r2SCAN meta-GGA predicts that a tetragonal Zr₅In₁₂Sn₃(132) slab (space group I4/m, #87) has a workfunction of 4.02 eV.
r2SCAN meta-GGA predicts that the (110) surface of Au3In7 (space group Im-3m) has a workfunction of 4.08 eV.
r2SCAN meta-GGA predicts that a rhombohedral Y₆Pt₇Ag(43̄1̄1) slab (space group R3̄, #148) has a workfunction of 3.43 eV.
r2SCAN meta-GGA gives an orthorhombic Y₂HfN₃(010) slab (space group Immm, #71) a workfunction of 1.54 eV.
r2SCAN meta-GGA predicts that a trigonal Fe₂Ga₃(011̄1) slab (space group P3̄m1, #164) has a workfunction of 4.55 eV.
r2SCAN meta-GGA predicts that an orthorhombic Sc₄SiS₂(130) slab (space group Cmcm, #63) has a workfunction of 3.43 eV.
r2SCAN meta-GGA gives the (107) surface of Sc3Rh2Au2 (space group I4/mmm) a workfunction of 4.05 eV.
In experiments on NiSi2 (Fm-3m), the work function is 5.03 eV. r2SCAN meta-GGA predicts that the (331) surface of NiSi2 (space group Fm-3m) (no spin) has a workfunction of 4.80 eV.
r2SCAN meta-GGA gives a trigonal Ti₅Ta₂Si₂N₁₀(0001) slab (space group P3̄m1, #164) a workfunction of 5.08 eV.
r2SCAN+rVV10 gives an orthorhombic CaIr₂B₂(011) slab (space group Fddd, #70) a workfunction of 3.37 eV.
r2SCAN+rVV10 predicts that a hexagonal InTa₂WSe₆(0001) slab (space group P6̄, #174) has a workfunction of 4.42 eV.
r2SCAN meta-GGA predicts that the (10-10) surface of BeSi2B2 (space group P63mc) has a workfunction of 4.67 eV.